Simulation summary

formula, space group, functional, N(E) within ~0.2 eV of EF [states/eV per atom]
HfRu2As2, I4/mmm, HSE06, 0.305
AlRhTa, Imma, GAM, 1.004